Computed values

crystal  case  method  remark  ionization potential (IP) [eV]
LaYGeI2  sheet, +1.5% biaxial strain in its plane  PW91+SOC  doubtful  4.8
HfSn3S8  2D sheet, +2% biaxial strain in its plane  r2SCAN  -  7.2
Zn2NBr  2D sheet, on the lattice of Zn2NCl  LAK  doubtful  4.2
LiBiBr4  2D sheet, -0.5% biaxial strain in its plane  LDA  -  7.4
HfSeTe  2D sheet, +3% biaxial strain in its plane  HSE06  doubtful  5.1
InSb3Se3Te3  2D sheet  r2SCAN  doubtful  5.4
ordered Al0.625Ga0.375Te0.5Se0.5  2D sheet  HSE06@PBE  doubtful  5.5
ordered MoSe0.5S1.5  2D sheet, -1.2% uniaxial strain along a shortest lattice vector  HSE06@PBE  doubtful  5.6
MnBi2Te4  2D sheet  PBE  -  4.8
BiInSeTe2  2D sheet  HSE03  doubtful  5.9
Al2BN3  2D sheet, -2% biaxial strain in its plane  PBEsol  -  5.4
diantimony trisulfide  2D sheet, -0.5% biaxial strain in its plane  PBEsol  -  5.8